Computed values

At the r²SCAN level, yttrium on the ruthenium sublattice at the γus configuration for (10-10) slip by 1/3[-12-10] in hexagonal Ru (No. 194) shows a net atomic charge of Y from Bader analysis, site nearest the fault plane of 1.53 e, a distance between yttrium and its closest atom, for Y on the site nearest the fault plane of 2.592 Å, a Q_Bader(Y), far from the fault of 1.47 e, a shortest bond length of Y in the bulk-like region away from the fault of 2.742 Å and a relaxation volume Ω_rel in the bulk-like region distant from the fault of 10.0 Å³.